Simulation summary

Tb3ONSe2 in C2/m, monoclinic, temperature: 600 K
functional: r²SCAN
lattice component of thermal conductivity (κ_l): 2.1 W/(m·K)
phonon thermal conductivity of the isotopically pure crystal: 2.1 W/(m·K)
lattice contribution to the thermal conductivity with 100 nm grains: 1.7 W/(m·K)
lattice heat diffusivity: 1.1 mm²/s
isochoric heat capacity Cv: 1.91 MJ/(m³ K)
heat-capacity-weighted anharmonic phonon linewidth as a percentage of frequency: 2.7

YCo3O6 in C2/m, monoclinic, temperature: 600 K
functional: r2SCAN+U
phonon thermal conductivity along the a axis: 21 W/(m·K)
phonon thermal conductivity along b: 16 W/(m·K)
κ_lat (c axis): 8.1 W/(m·K)

Sr3CaPtO6 in R-3c, rhombohedral, temperature: 300 K
functional: r²SCAN
lattice component of thermal conductivity (κ_l): 5.6 W/(m·K)
phonon thermal conductivity of the isotopically pure crystal: 5.6 W/(m·K)
lattice contribution to the thermal conductivity with 100 nm grains: 4.1 W/(m·K)
lattice heat diffusivity: 2.3 mm²/s
isochoric heat capacity Cv: 2.40 MJ/(m³ K)
heat-capacity-weighted anharmonic phonon linewidth as a percentage of frequency: 1.5

Gd2VO4(AsO4) in I-4m2, tetragonal, temperature: 300 K
functional: r²SCAN
phonon thermal conductivity along the a axis: 7.8 W/(m·K)
phonon thermal conductivity along b: 7.8 W/(m·K)
κ_lat (c axis): 9.5 W/(m·K)

Rb3Ce2YTe6 in C2/m, monoclinic, temperature: 600 K
functional: r2SCAN+rVV10
lattice component of thermal conductivity (κ_l): 1.2 W/(m·K)
phonon thermal conductivity of the isotopically pure crystal: 1.2 W/(m·K)
lattice contribution to the thermal conductivity with 100 nm grains: 1.0 W/(m·K)
lattice heat diffusivity: 1.1 mm²/s
isochoric heat capacity Cv: 1.06 MJ/(m³ K)
heat-capacity-weighted anharmonic phonon linewidth as a percentage of frequency: 3.5

La2O2(O2) in C2/m, monoclinic, temperature: 300 K
functional: r²SCAN
lattice component of thermal conductivity (κ_l): 8.9 W/(m·K)
phonon thermal conductivity of the isotopically pure crystal: 8.9 W/(m·K)
lattice contribution to the thermal conductivity with 100 nm grains: 5.8 W/(m·K)
lattice heat diffusivity: 4.0 mm²/s
isochoric heat capacity Cv: 2.24 MJ/(m³ K)
heat-capacity-weighted anharmonic phonon linewidth as a percentage of frequency: 2.0

KPrF4 in Pnma, orthorhombic, temperature: 600 K
functional: r²SCAN
phonon thermal conductivity along the a axis: 1.4 W/(m·K)
phonon thermal conductivity along b: 2.0 W/(m·K)
κ_lat (c axis): 0.97 W/(m·K)

Na2MnCr2Se6 in C2/m, monoclinic, temperature: 600 K
functional: r²SCAN
phonon thermal conductivity along the a axis: 2.4 W/(m·K)
phonon thermal conductivity along b: 2.0 W/(m·K)
κ_lat (c axis): 0.72 W/(m·K)